DFT results

trigonal AlGa5P6 (space group P3m1)
functional: GGA-PBE
direction-averaged hole mass mh (harmonic mean): 0.259 m_e

MgZn3O4 (space group Amm2), -1% uniaxial strain along [100]
functional: GGA-PBEsol
direction-averaged hole mass mh (harmonic mean): 0.605 m_e
strain energy: 0.469 meV per atom
axial stress under uniaxial loading (tensile positive): -1.210 GPa

orthorhombic HfGeSi2O8 (space group Pmmm)
functional: GGA-PBEsol
direction-averaged hole mass mh (harmonic mean): 1.715 m_e

PbCdBr4, sheet, +1% biaxial strain in its plane
functional: GGA-PBE
direction-averaged hole mass mh (harmonic mean): 1.167 m_e
strain energy: 0.851 meV per atom
avg. in-plane σ2D (tension > 0): 0.252 N/m

monoclinic GaIn3Se4 (space group Cm)
functional: PBE+D3(BJ)
direction-averaged hole mass mh (harmonic mean): 0.118 m_e
Hill-averaged shear modulus GH: 15.47 GPa
aggregate Young's modulus Y (VRH): 39.13 GPa
Poisson's ratio from the Hill-averaged bulk and shear moduli: 0.265

trigonal GaAl3N4 (space group P3m1), under +4.5% shear between [1-100] and [0001]
functional: GGA-PBE
direction-averaged hole mass mh (harmonic mean): 0.758 m_e
strain energy: 7.156 meV per atom
σ_shear: 4.663 GPa

Ge3TiO8 (space group Immm), on the lattice of Ge3SiO8
functional: GLLB-SC
direction-averaged hole mass mh (harmonic mean): 1.492 m_e

monoclinic Al3ScO6 (space group Pm), fixed GaAl3O6 cell
functional: GGA-PBE
direction-averaged hole mass mh (harmonic mean): 0.834 m_e

orthorhombic Zr2Pb4Sb2O13 (space group Imm2), P = 3 GPa
functional: GGA-PBE
remark: doubtful
direction-averaged hole mass mh (harmonic mean): 0.913 m_e

InGa3P4 (space group R3m), +2.4% biaxial strain in the (11-20) plane
functional: GGA-PBEsol
direction-averaged hole mass mh (harmonic mean): 0.198 m_e
strain energy: 12.24 meV per atom
mean in-plane stress σ∥ (positive = tensile): 3.817 GPa

rhombohedral ZnY2O4 (space group R3m), (11-20) in-plane biaxial strain of -4.5%
functional: revPBE
direction-averaged hole mass mh (harmonic mean): 2.119 m_e

rutile (titania)
functional: GGA-PBEsol
direction-averaged hole mass mh (harmonic mean): 2.835 m_e
observed: TiO2 (anatase, I41/amd): hole mass = 0.8 m_e (298 K)